Crystal; Symmetry; Method; Remark; Result
Sc3Cu2Zn3; P-62m; PET-OMAD-S (machine-learned potential); without LO-TO splitting; highest Γ-point phonon frequency 238 cm⁻¹
Sr4CdPbP2As2; Pm; HSE; -; ΔE_f -0.9 eV atom⁻¹